Calculated properties

r²SCAN predicts that an O atom (bonded to 3 In and 1 Zn; 3.17 Å from the defect) at interstitial H (charge -1; as H on metal; nearest metals In at 1.9 Å, In at 1.9 Å, In at 3.2 Å, In at 3.2 Å and In at 3.5 Å) in amorphous indium zinc oxide with an atomic In:Zn ratio of 5:1 (remark: such values missed their lab check; a learned potential made the glass; usually not the lowest form at this charge; includes a lasting rearrangement of the glass) has a nuclear quadrupole coupling constant C_Q of ¹⁷O of -1.62 MHz and a η<sub>Q</sub> of 0.84. r²SCAN+rVV10//rev-vdW-DF2 predicts that the reaction Ru(dmbd)(CO)3* + O* → Ru(dmbd)(CO)2* + CO2* on Ru(10-15) precovered with 5.9 O per nm² (1.69 nm² cell, dmbd: 2,3-dimethylbutadiene) (remark: the same calculation in rev-vdW-DF2 missed its lab check on clean surfaces' barriers; the layer rearranges into a higher form than its reference, and a lower one may exist; the search may have missed a lower arrangement of the layer) has an activation energy E<sub>a</sub> (reference: reactants adsorbed separately) of 1.13 eV.